We ran HSE06 hybrid DFT on delta′-NbN (under 10 GPa) and found that its density of states within about 0.2 eV of the Fermi level is 0.127 states/eV per atom. We ran GGA-PBEsol on ScSb (space group P63/mmc) and found that its phonon-limited resistivity at 300 K is 17.9 μΩ cm. We ran GGA-PBEsol on Zr3GeO8 (space group I-42m) (strained +1.5% in shear between [001] and [110]) (remark: without LO-TO splitting) and found that its highest zone-center phonon is 737 cm⁻¹. When SrBa3S4 (space group P4/mmm) is calculated with GGA-PBEsol, the bulk modulus is 48 GPa. We ran vdW-DF-cx on SnGe2Si5 (space group P3m1) and found that its calculated band gap is 0.00 eV. We ran rev-vdW-DF2 on SnAgY2 (space group Fm-3m) and found that its lowest optical phonon at the zone centre (negative if imaginary) is 73.67 cm⁻¹. When CaLuRh2 (space group P4/mmm) is calculated with GGA-PBEsol, the resistivity times mean free path, ρλ (along c) is 14.21 10⁻¹⁶ Ω m², the Poisson's ratio (Hill average) is 0.303, the longitudinal speed of sound in a polycrystal is 4.091 km/s, the transverse speed of sound in a polycrystal is 2.175 km/s and the elastic Debye temperature is 272.9 K. We ran r2SCAN meta-GGA on NiV4 (space group C2/m) ((001) plane strained biaxially by -3%) and found that its density of states within about 0.2 eV of the Fermi level is 1.237 states/eV per atom, its energy relative to the unstrained cell is 17.35 meV/atom and its mean in-plane stress, positive in tension is -5.465 GPa. When FeY2KO6 (space group R-3) is calculated with GGA-PBEsol, the formation energy is -2.38 eV per atom. We ran SG4 on PtVNb6 (space group Pm-3) and found that its formation energy is -0.21 eV per atom. When HgKRbTe (space group F-43m) is calculated with AM05, the formation energy is -0.75 eV per atom. When PdNiPt8 (space group P4/m) ((001) plane strained biaxially by +1.6%) is calculated with DFT-LDA, the density of states within about 0.2 eV of the Fermi level is 1.786 states/eV per atom, the spin polarisation near the Fermi level is -16.55 % and the largest spin moment on one atom is 0.651 μB. When HgLi2Br4 (space group P-42m) is calculated with r2SCAN meta-GGA, the static dielectric constant is 7.3. When Sn5S2Se3 (space group I4/mmm) is calculated with r2SCAN meta-GGA (remark: without LO-TO splitting), the highest zone-center phonon is 183 cm⁻¹. We ran GGA-PBEsol on PdCaTe (space group I41md) and found that its formation energy is -1.03 eV per atom. When Al4NPAs2 (space group P-4m2) is calculated with GGA-PBEsol, the lowest optical phonon at the zone centre (negative if imaginary) is 83.10 cm⁻¹.